GGA-PBEsol run on Σ19 (116)[1-10] symmetric tilt bicrystal of bcc Mo with Ru at the grain boundary, 1.63 solute atoms/nm² (remark: the same calculation in r2SCAN missed its lab check) finished: segregation energy from its most stable site in bulk Mo (negative if bound) (most stable site) = -1.11 eV
HSE06 on r²SCAN geometries run on amorphous InGaZnO4 (a-InGaZnO4), O atom (bonded to 1 In, 2 Ga and 1 Zn at 1.85 to 2.40 Å), quenched sample no. 8, free of defects (remark: such values missed their lab check; a learned potential made the glass) finished: quadrupole coupling C_Q of ¹⁷O = 3.28 MHz
rev-vdW-DF2 run on AbA-BcB-stacked parallel H-MoTe2 bilayer, anion sites in capitals, lowest plane first, at a biaxial strain of -1% (remark: not checked against measurements) finished: electrostatic potential step (vacuum above minus below) = -52.6 mV, interlayer shear mode of rigid layers = 15.8 cm-1, interlayer breathing mode of rigid layers = 24.4 cm-1, splitting of the top two valence bands at K = 62 meV, mean electrostatic potential at the upper layer's atoms minus the lower's = -49.1 mV
GGA-PBEsol run on Co at the Mo(110)/TaN(0001) coincidence interface with Ta-terminated WC-type TaN, area per solute 1.05 nm², supercell with 15:14 surface cells, rotation angle 0.4°, in-plane strains in TaN of 1.4% and -0.7% (remark: the same calculation in r2SCAN missed its lab check; an idealized interface, with no sites tried inside the TaN) finished: Rice-Wang change in the work of separation per solute atom (negative if embrittling) (solute on the TaN fracture surface) = -0.03 eV
RPBE run on a single Mo adatom at a close-packed step of Cu(100) (remark: the same calculation in r2SCAN+rVV10 missed its lab check on metal adatoms; the adatom is metastable, as it's lower once it enters or rearranges the surface) finished: adsorption energy at the step's foot, from the free atom (negative if bound) = -2.718 eV
r²SCAN+rVV10//rev-vdW-DF2 run on reaction W(N(CH3)2)2* + H* → W(N(CH3)2)* + HN(CH3)2* on W(110) (remark: this method puts whole depositions too far uphill) finished: reaction energy (each species adsorbed separately) = 1.80 eV
rev-vdW-DF2 run on CH3I adsorbed on the Si-terminated C54 TiSi2(111) surface (remark: this method missed its lab check) finished: adsorption energy (negative if bound) = -0.57 eV, formation energy (against CH4(g), HI(g) and H2(g)) = 0.09 eV
harmonic transition-state theory on rev-vdW-DF2 run on the reaction cod* + O* → cyclo[CH2CH2CHCHCH2CHCHCH]* + OH* on Rh(111), cod: 1,5-cyclooctadiene (remark: this method missed its lab check on barriers) finished: log10 of the forward rate constant in s⁻¹ (200 °C, per site at unit coverages) = 3.6, log10 of the forward rate constant in s⁻¹ (300 °C, per site at unit coverages) = 5.3, log10 of the forward rate constant in s⁻¹ (400 °C, per site at unit coverages) = 6.5, log10 of the backward rate constant in s⁻¹ (300 °C, per site at unit coverages) = 1.7